{"compound": "CaIrSn2", "space_group": "Cmcm, no. 63", "method": "r2SCAN", "resistivity rise at 300 K [% per K]": 0.35, "resistivity at 77 K [μΩ cm]": 3.9, "resistivity of 8nm wire along best of three axes at 300 K [μΩ cm]": 31, "current weighted mean free path at 300 K [nm]": 10, "Drude lifetime at 300 K [fs]": 14, "electronic thermal conductivity by Wiedemann Franz at 300 K [W/(m K)]": 34}